amorphous SiO2 with 4.1 OH per nm², reaction Si(OH)(OtBu)3 → C12H27O4Si* + H* (by O-H scission, opening one of the surface's Si-O bonds; Si(OH)(OtBu)3 = tris(tert-butoxy)(hydroxy)silane), 1.45 nm² cell, gas at 10 Pa
functional: transition-state theory on HSE06-D3(BJ)//r2SCAN+rVV10
remark: r2SCAN+rVV10 missed its lab check on sticking probabilities; one patch of a glass that a learned potential made; the slab has a lower form
Arrhenius activation energy of the reaction from the adsorbed state at 250 °C: 1.22 eV
log10 k_fwd (k_fwd in s⁻¹, adsorbed reactant) at 250 °C: 0.9
common logarithm of the rate coefficient for the reverse process (per second) at 250 °C: 2.0
log10 of the one-way (forward) rate per site in s⁻¹ at 250 °C, with no reverse reaction: 0.0

a-Si3N4 with 4.3 NH2/nm² and 4.3 NH/nm², reaction Ru(tmm)(CO)3 → Ru(tmm)(CO)2* + CO (Ru(tmm)(CO)3 = tricarbonyl(trimethylenemethane)ruthenium) at a full inhibitor layer of acetic acid (bound by AcOH + NH2* → C2H3O2* + NH3; 4.3 per nm²), less one molecule per cell,, 1.16 nm² surface unit cell, gas-phase pressure of 10 Pa
functional: transition-state theory on ωB97M-V//r2SCAN+rVV10
remark: not checked against measurements; its edge-sharing tetrahedra may be unusually reactive; one patch of a glass that a learned potential made; the slab has a lower form; with estimated vibrations
Arrhenius activation energy of the reaction from the adsorbed state at 250 °C: 1.53 eV
log10 k_fwd (k_fwd in s⁻¹, adsorbed reactant) at 250 °C: -1.3
common logarithm of the rate coefficient for the reverse process (per second) at 250 °C: 6.5
lg of the reactive collision probability at the surface at 250 °C: -13.0